DFT results

PBE0 predicts that the vacancy-Mg pair (V_Al–Mg_Al) in theta-Al2O3 (remark: Mg_Al–v_Al can rearrange into a lower defect) has an Eb (energy cost of separating the pair) for Mg_Al^{-} + V_Al^{0} ⇌ (Mg_Al-V_Al)^{-} of -0.04 eV and an Eb (energy cost of separating the pair) for Mg_Al^{-} + V_Al^{-} ⇌ (Mg_Al-V_Al)^{2-} of -0.28 eV.

r2SCAN+rVV10 gives the (110) surface of Hg2CdS3 (Cmc2_1, #36) (HgCdS2 termination above Hg2S2) a surface formation energy of 0.42 J m-2.